DFT results

compound	space group	case	method	remark	result
Nb2GaC MAX phase	-	Nb-site Au, 1 in 16	TASK	-	average DOS within approximately ±0.4 eV of the Fermi level 0.371 states/eV per atom
Li3SrNb4O12	Im-3	neutral O vacancy, 40-atom cell	DFT (LDA)	-	average DOS within approximately ±0.4 eV of the Fermi level 0.216 states/eV per atom
Ca3LaPt8	Cm	Sr substituting for Ca (next to 4 Ca and 12 Pt), 1 in 9	r2SCAN+SOC	-	average DOS within approximately ±0.4 eV of the Fermi level 0.566 states/eV per atom
Pt7PdGe2Si6	Pm	neutral Pt vacancy (site 3 of 7), 32-atom cell	hybrid DFT (HSE06)	-	average DOS within approximately ±0.4 eV of the Fermi level 0.194 states/eV per atom
Ta3NbC4	R-3m	-	v2-sregTM	-	average DOS within approximately ±0.4 eV of the Fermi level 0.324 states/eV per atom
Fr5PtPoO2	P4/mmm	-	DFT-PBEsol	doubtful: the average over energy may be far from the value at the Fermi level itself, and can even change the other way	average DOS within approximately ±0.4 eV of the Fermi level 0.575 states/eV per atom
AgCu15Al4	P4/mmm	Al-site Ge (site 2 of 2), 25% Ge	AM05	-	average DOS within approximately ±0.4 eV of the Fermi level 0.294 states/eV per atom
La3SnO2	I4/mmm	-	DFT-PBEsol	-	average DOS within approximately ±0.4 eV of the Fermi level 0.451 states/eV per atom
BaSr4Ca4	I4/mmm	-	hybrid DFT (HSE06)	-	average DOS within approximately ±0.4 eV of the Fermi level 0.982 states/eV per atom
ScHfPt	Pnma	-	HISS	-	average DOS within approximately ±0.4 eV of the Fermi level 0.379 states/eV per atom
Th3P4-type Pa3As4	-	As-site Bi, 1 in 16	r2SCAN+D3(BJ)-ATM	-	average DOS within approximately ±0.4 eV of the Fermi level 1.675 states/eV per atom
Ga13C2	R-3m	-	DFT (LDA)	-	average DOS within approximately ±0.4 eV of the Fermi level 0.291 states/eV per atom
MgLa2Ni4Ge3	P-4m2	neutral Ni on the La site, 30-atom cell	r2SCAN+rVV10	-	average DOS within approximately ±0.4 eV of the Fermi level 0.659 states/eV per atom
gamma-Nb4N3	I4/mmm	Nb-site Ta (5-fold site), 1 in 20	DFT-PBEsol	-	average DOS within approximately ±0.4 eV of the Fermi level 0.397 states/eV per atom
Ca3InNSb2	Immm	neutral Sb on the In site, 35-atom cell	hybrid DFT (HSE06)	-	average DOS within approximately ±0.4 eV of the Fermi level 0.062 states/eV per atom
triclinic CuWO4	-	W-site Cr, 1 in 4	DFT-PBEsol	not the ground state; doubtful: the moment doesn't fit the electron count, so bands are partly filled on this k-mesh	average DOS within approximately ±0.4 eV of the Fermi level 0.251 states/eV per atom; spin polarization near the Fermi level -11.76 %; total spin moment m_s of the cell 1.811 μ_B; maximum local spin moment 0.569 μ_B
AgBrCl	-	neutral Br on the Cl site in a sheet, 36-atom cell	HSEsol	doubtful: the run may have ended in a false, metastable or unconverged electronic or spin state	average DOS within approximately ±0.4 eV of the Fermi level 0.696 states/eV per atom
HfRh6Ga	P4/mmm	neutral Rh vacancy (site 1 of 2), 32-atom cell	r2SCAN+D3(BJ)-ATM	-	average DOS within approximately ±0.4 eV of the Fermi level 0.849 states/eV per atom
Pt6Pd2B	Fm-3m	Pt-site Zn, 1 in 24	hybrid DFT (HSE06)	-	average DOS within approximately ±0.4 eV of the Fermi level 0.824 states/eV per atom
Pt5InBi	P4/mmm	Bi-site Cd, 1 in 4	hybrid DFT (HSE06)	-	average DOS within approximately ±0.4 eV of the Fermi level 0.316 states/eV per atom
Sn4Si4C5Ge3	P1	Si-site Fe (site 2 of 4), 1 in 8	v2-sregTM	-	average DOS within approximately ±0.4 eV of the Fermi level 0.153 states/eV per atom; spin polarization near the Fermi level -12.19 %; maximum local spin moment 1.959 μ_B
Y3NiAl3Ge2	P31m	-	hybrid DFT (HSE06)	-	average DOS within approximately ±0.4 eV of the Fermi level 0.379 states/eV per atom
PdCu4In	F-43m	In-site Sn, 1 in 4	r2SCAN+SOC	-	average DOS within approximately ±0.4 eV of the Fermi level 0.351 states/eV per atom
CuZr2Sb3	P-4m2	Sb-site Sn (8-fold site), 1 in 12	DFT (r2SCAN)	-	average DOS within approximately ±0.4 eV of the Fermi level 0.528 states/eV per atom